First-principles data

At the DFT-r2SCAN level, W₂V₂CN₃ (Cmmm) (in the Ti₂V₂CN₃ lattice) shows an electronic DOS in a window of about ±0.2 eV centered on the Fermi energy of 0.671 states/eV per atom.
According to DFT-r2SCAN, ScLa2Y (P4/mmm) (remark: without LO-TO splitting) has a top zone-centre optical mode of 157 cm-1.